Na₃PuO₄ [Cmmm]; r2SCAN+U; formation energy -2.4 eV/atom